Calculated properties

Co(CO)(NO)(a) → Co(CO)(a) + NO(a), CoSi2(110), Co/Si termination | harmonic transition-state theory on RPBE//rev-vdW-DF2 | log₁₀ of the forward rate constant kf (s⁻¹) at 200 °C: 11.8 | log₁₀ of the forward rate constant kf (s⁻¹) at 300 °C: 12.0 | log₁₀ of the forward rate constant kf (s⁻¹) at 400 °C: 12.1 | log10 kb (s⁻¹ per site, unit coverages) at 300 °C: -0.2
reaction Ni(cyclo[C(CHCH3)CHCHCHCH])(EtCp)* → Ni(EtCp)* + cyclo[C(CHCH3)CHCHCHCH]* on Ni-terminated δ-Ni2Si(100) (axes b < a < c) | harmonic transition-state theory on r2SCAN+rVV10//rev-vdW-DF2 (remark: the same calculation in rev-vdW-DF2 missed its lab check on barriers; the saddle has no imaginary mode on a rigid slab; the barrier may be too low, as DFT didn't follow the whole path) | log₁₀ of the forward rate constant kf (s⁻¹) at 200 °C: 7.2 | log₁₀ of the forward rate constant kf (s⁻¹) at 300 °C: 8.2 | log₁₀ of the forward rate constant kf (s⁻¹) at 400 °C: 8.8 | log10 kb (s⁻¹ per site, unit coverages) at 300 °C: 5.4